DFT results

With HSE06, we obtain for the (116) surface of Ca2YW2O8(AsO4) (I41/a) (ending in O over O, O and O, from the bulk band edges) a VBM depth below vacuum of 8.8 eV.
Calculations on semi-Heusler MnCuSb (311) (Mn-terminated, with Sb beneath) with r²SCAN yield a work function Φ of 4.2 eV.
Calculations on CoPt4 (101) (I4/mmm) (Co-terminated, with Pt beneath) with r²SCAN yield a work function Φ of 4.8 eV.
With r²SCAN, we obtain for the hafnium–lanthanum complex (Hf_Al–La_Al) in alpha-Al2O3 a lowest calculated energy vs. the NN pair (charge +1, separation 3.85 Å) of 0.73 eV.
With r²SCAN, we obtain for Gd2ZnO4 (311) (C2/m) (terminated by a half layer of Gd2ZnO, with a half layer of O, a half layer of O, a half layer of Gd2ZnO and Gd2ZnO beneath) a μ_loc (topmost Gd atoms) of 6.82 μ_B.
Calculations on antimony replacing tin (Sb_Sn) in ordered MgSn0.5Ge0.5P2 (I-4) with DD-RSH-CAM yield a (+1/0) donor level above the valence band of 1.85 eV, a (+1/0) donor level below the conduction band of 0.56 eV, a (0/-1) acceptor level above the valence band of 2.10 eV and a (0/-1) acceptor level below the conduction band of 0.31 eV.
Calculations on a neutral Te vacancy in PbSnTe2 (P4/mmm) (site 1b at 0 0 0.5, Te-rich) with r2SCAN+rVV10 yield an E_form of 2.3 eV.
With r²SCAN, we obtain for Ba3Ru2O9 (11-20) (R-3c) (Ba3O2-terminated, with O beneath) a surface energy γ of 0.6 J m-2.